Simulation summary

When Cl (P21/c) is calculated with evGW0@r2SCAN, the calculated smallest direct gap is 5.110 eV.

When trigonal CsRbPtC2 (P3m1, no. 156) is calculated with HISS+SOC, the calculated smallest direct gap is 1.891 eV, the shear modulus (Hill average) is 16.19 GPa, the Young's modulus (Hill average) is 42.47 GPa, the elastic constant C11 is 36.47 GPa, the elastic constant C12 is 18.92 GPa and the elastic constant C13 is 8.99 GPa.